Simulation summary

compound, symmetry, functional, remark, result
YPmNa2Te4, P2/m, HSE, 4f levels left out, computed smallest direct gap 1.75 eV; computed E_gap with SO coupling 1.46 eV; computed SOC-corrected minimum direct gap 1.46 eV
Ga2Ag5Ca2, P4/mmm, r²SCAN, -, NN Ga–Ga separation 2.50 Å; shortest Ag–Ga bond length 2.60 Å; NN Ag–Ag separation 3.04 Å; shortest Ca–Ag bond length 3.04 Å; shortest Ca–Ga bond length 3.38 Å
HoCuGe, P63mc, r²SCAN, -, imaginary dielectric function ε2 (interband only) at 0.5 eV 5.8; imaginary dielectric function ε2 (interband only) at 0.75 eV 12; imaginary dielectric function ε2 (interband only) at 1 eV 11; imaginary dielectric function ε2 (interband only) at 1.25 eV 13; imaginary dielectric function ε2 (interband only) at 1.5 eV 24; imaginary dielectric function ε2 (interband only) at 2 eV 35
C12H14N2O, P-1, r2SCAN+rVV10, -, volume per atom 8.6 Å^3/atom
Ga2Zn2Au2Y, R-3m, r²SCAN, -, density of states at the Fermi level 0.33 per eV per atom
Nb4SiC3, P63/mmc, r²SCAN, -, "unscreened plasma frequency 4.25 eV; vF,rms 4.50 ×10⁵ m/s; ρλ 13.0 ×10⁻¹⁶ Ω m²; lowest free-carrier plasma energy 3.76 eV; maximum Drude plasma frequency 5.08 eV; ρλ along the most favorable axis 9.93 ×10⁻¹⁶ Ω m²"
Ni6MoW, Pmm2, r²SCAN, -, imaginary dielectric function ε2 (interband only) at 0.5 eV 31; imaginary dielectric function ε2 (interband only) at 0.75 eV 31; imaginary dielectric function ε2 (interband only) at 1 eV 44; imaginary dielectric function ε2 (interband only) at 1.25 eV 43; imaginary dielectric function ε2 (interband only) at 1.5 eV 47; imaginary dielectric function ε2 (interband only) at 2 eV 43
InK2Rb3I6, C2/m, r2SCAN+SOC, -, hole-band spin splitting 0.00 meV; valence-band spin-splitting coefficient α 0.00 eV Å; magnitude of the conduction-band spin splitting 0.00 meV; coefficient α of the linear-in-k spin splitting in the conduction band 0.00 eV Å